{"formula": "amorphous indium gallium zinc oxide with an atomic ratio of In:Ga:Zn = 2:1:3", "case": "In atom (with a share of the trapped electrons; neighbours O at 2.20, 2.28 and 2.45 Å; H at 2.43 Å; nearest metal Zn at 3.08 Å; 1.79 Å from the defect) at an O vacancy holding one H (charge -1; as H on metal; the missing O was bonded to 2 In, 1 Ga and 1 Zn; nearest metals In at 1.8 Å, In at 2.2 Å, Ga at 2.4 Å, Zn at 2.8 Å and Zn at 3.4 Å)", "xc": "r2SCAN", "remark": "not checked against measurements; a learned potential made the glass; it may ionize in a larger cell; metals trap two of the electrons, and in HSE06 such forms are almost never as stable as charge +1; includes a lasting rearrangement of the glass; without the cell's charged background, about 0.2 eV higher per unit of positive charge; with the core hole its sign may differ", "initial-state In 1s core-level shift (CLS) from the mean In binding energy in the defect-free film [eV]": 0.32, "initial-state In 1s core-level binding energy shift relative to the same atom in the defect-free structure [eV]": 0.01}
{"formula": "bare monoclinic HfO2(-111)", "case": "reaction TiCl3* → TiCl2* + Cl* (further dissociation; following TiCl4 → TiCl3* + Cl*; the grafted Ti is bonded to two O of the surface), 1.31 nm² cell", "xc": "transition-state theory on HSE06-D3(BJ)//r²SCAN+rVV10", "remark": "not checked against measurements", "log₁₀ of the first-order rate constant for barrier crossing at 100 °C, in s⁻¹": 11.5, "log₁₀ of the first-order rate constant for barrier crossing at 200 °C, in s⁻¹": 11.7, "log₁₀ of the first-order rate constant for barrier crossing at 300 °C, in s⁻¹": 11.8, "log₁₀ of the first-order rate constant for barrier crossing at 400 °C, in s⁻¹": 11.9}